gaseous SnH2Ph, name: dihydrido(phenyl)tin / ωB97M-V//ωB97X-D3(BJ) / Sn 5p contribution to the orbital from which the electron is removed in vertical ionisation: 63 % / C 2p contribution to the orbital from which the electron is removed in vertical ionisation: 14 % / Sn 5s contribution to the orbital from which the electron is removed in vertical ionisation: 11 % / H 1s contribution to the orbital from which the electron is removed in vertical ionisation: 8 % / root-mean-square (RMS) radius of the orbital from which the electron is removed in vertical ionization: 2.1 Å
gaseous SnH2(CO), name: carbonyldihydridotin / ωB97M-V//ωB97X-D3(BJ) / Sn 5p contribution to the orbital from which the electron is removed in vertical ionisation: 53 % / Sn 5s contribution to the orbital from which the electron is removed in vertical ionisation: 22 % / H 1s contribution to the orbital from which the electron is removed in vertical ionisation: 18 % / root-mean-square (RMS) radius of the orbital from which the electron is removed in vertical ionization: 1.8 Å
gaseous Sn(vinyl)2, name: divinyltin / ωB97M-V//ωB97X-D3(BJ) / Sn 5p contribution to the orbital from which the electron is removed in vertical ionisation: 45 % / Sn 5s contribution to the orbital from which the electron is removed in vertical ionisation: 23 % / C 2p contribution to the orbital from which the electron is removed in vertical ionisation: 20 % / H 1s contribution to the orbital from which the electron is removed in vertical ionisation: 7 % / root-mean-square (RMS) radius of the orbital from which the electron is removed in vertical ionization: 1.9 Å
gaseous SnMe2(NH2), name: amidodimethyltin / ωB97M-V//ωB97X-D3(BJ) / Sn 5p contribution to the orbital from which the electron is removed in vertical ionisation: 45 % / Sn 5s contribution to the orbital from which the electron is removed in vertical ionisation: 17 % / N 2p contribution to the orbital from which the electron is removed in vertical ionisation: 15 % / C 2p contribution to the orbital from which the electron is removed in vertical ionisation: 12 % / H 1s contribution to the orbital from which the electron is removed in vertical ionisation: 4 % / root-mean-square (RMS) radius of the orbital from which the electron is removed in vertical ionization: 2.0 Å